Computed values

| crystal | space group | functional | result |
|---|---|---|---|
| C18H8F2S2 | P21/c | r2SCAN+rVV10 | splitting of the top two valence bands 0.00 eV |
| CsLiUSe3 | Cmcm | r2SCAN+rVV10 | net magnetization 0.0 μB/atom |
| Sc4Ru5Ga | P4/mmm, #123 | DFT-r2SCAN | second-order elastic constant C11 265 GPa; second-order elastic constant C12 114 GPa; second-order elastic constant C13 103 GPa; second-order elastic constant C33 283 GPa; second-order elastic constant C44 57.6 GPa; second-order elastic constant C66 63.9 GPa |
| YPd7Ga2 | I4/mmm, #139 | DFT-r2SCAN | plasma energy 3.48 eV; rms band velocity at the Fermi level 6.78 ×10⁵ m/s; ρ0 × λ 29.1 ×10⁻¹⁶ Ω m²; minimum plasma energy ħω_p 3.24 eV; largest intraband plasma frequency 3.59 eV; resistivity scaling figure of merit ρλ for the best axis 28.7 ×10⁻¹⁶ Ω m² |
| CsSrCl3 | P4/mbm, #127 | DFT-HSE06 | calculated band gap Eg 6.6 eV |
| ScGa2Ge | P4/mmm, #123 | DFT-r2SCAN | energy width ΔE of the hyperbolic window 0.00 eV; mean ε2 over 800–2500 nm (interband only, no Drude term) 56 |
| BaSbF5 | Pbcm | DFT-r2SCAN | mean Bader basin volume V_Bader of Ba 23.8 Å³; mean Bader basin volume V_Bader of Sb 20.8 Å³; mean Bader basin volume V_Bader of F 15.5 Å³ |
| C26H16N6 | P-1, #2 | DFT-HSE06 | calculated band gap Eg 2.8 eV |
| RbAcSeS | R3m | r2SCAN+rVV10 | Se-site Vzz 0.71 ×10²¹ V/m²; Se quadrupolar asymmetry parameter ηQ 0.00; S-site Vzz 0.36 ×10²¹ V/m²; S quadrupolar asymmetry parameter ηQ 0.00; modulus of the sulfur nuclear quadrupole coupling e²Qq/h 0.604 MHz; maximum sulfur nuclear quadrupole resonance (NQR) frequency 0.302 MHz |
| NiRhSe4 | P2/m, #10 | r2SCAN+rVV10 | energy width ΔE of the hyperbolic window 0.00 eV; mean ε2 over 800–2500 nm (interband only, no Drude term) 36 |
| La2Ag2Au | Amm2, #38 | DFT-r2SCAN | CIE 1976 lightness 79; a* coordinate in CIELAB color space 1; CIELAB b* 12; C* value in CIELAB color space 13 |
| CsYTiSe4 | P21/m, #11 | r2SCAN+rVV10 | normalized first moment of the occupied Se 4p projected density of states about the VBM -1.78 eV |